First-principles data

- wurtzite aluminum arsenide(10-10) slab (space group P63mc), 14.0 Å film: PBE+D3(BJ) ionization potential 5.2 eV; vs observed: AlAs (F-43m): ionisation energy = 6 eV